Simulation summary

compound & case & functional & remark & result \\
\hline
am-InGaZnO4 & O atom (bonded to 3 Ga; 2.65 Å from the defect) at interstitial H (charge -1; as H on metal; nearest metals In at 1.9 Å, In at 2.2 Å, Ga at 2.6 Å, Ga at 2.6 Å and Zn at 2.8 Å) & LAK on r2SCAN geometries & such values missed their lab check; a learned potential made the glass; usually not the lowest form at this charge & ¹⁷O quadrupolar coupling constant C_Q 5.63 MHz \\
amorphous 3:1:1 indium-gallium-zinc oxide & O atom (bonded to 3 In and 1 Zn at 2.04 to 2.20 Å), melt-quench model no. 1, without defects & HSE06 on r2SCAN geometries & such values missed their lab check; a learned potential made the glass & ¹⁷O quadrupolar coupling constant C_Q 1.76 MHz \\
amorphous In-Ga-Zn oxide (In:Ga:Zn = 1:4:1) & O atom (bonded to 1 In and 2 Ga at 1.86 to 2.11 Å) (the lower in coupling of 2 such), defect-free, quenched sample 1 & r²SCAN & such values missed their lab check; a learned potential made the glass & ¹⁷O quadrupolar coupling constant C_Q 3.84 MHz; quadrupolar asymmetry parameter η_Q 0.11 \\
amorphous 2:2:1 indium-gallium-zinc oxide & O atom (bonded to 2 In, 1 Ga and 1 Zn; 3.89 Å from the defect) at interstitial H (charge -1; as H on metal; nearest metals Zn at 1.6 Å, In at 1.9 Å, In at 3.0 Å, Zn at 3.3 Å and Zn at 3.3 Å) & LAK on r2SCAN geometries & such values missed their lab check; a learned potential made the glass; usually not the lowest form at this charge; includes a lasting rearrangement of the glass & ¹⁷O quadrupolar coupling constant C_Q 2.49 MHz \\